Computed values

tetragonal NaAuF4 (No. 140) by r²SCAN -> ρ 5.98 g cm⁻³, decomposition energy (negative if stable) -98 meV/atom, cohesive energy per atom 3.25 eV atom⁻¹; vs observed: density = 5.88 g/cm³ (KBrF4 type, powder, X-ray density)
monoclinic Sb2Te2S (No. 11) by r2SCAN+rVV10 -> ΔEf -0.17 eV atom⁻¹
LiErS2 (P63/mmc) by rev-vdW-DF2 (remark: 4f moments left out) -> net magnetic moment μ 0.00 Bohr magnetons per atom
orthorhombic BaTe2O7 (No. 74) by r²SCAN -> calculated band gap 1.00 eV
orthorhombic TiVO4 (No. 65) by r2SCAN+U (remark: the magnetic order is undecided) -> net magnetic moment μ 0.17 Bohr magnetons per atom
orthorhombic LiNbN2 (No. 43) by r²SCAN -> ΔEf -1.13 eV atom⁻¹
tetragonal AlSbO4 (No. 113) by r²SCAN -> bulk modulus B0 221 GPa
trigonal KFe4O7 (No. 149) by r2SCAN+U -> ΔEf -1.65 eV atom⁻¹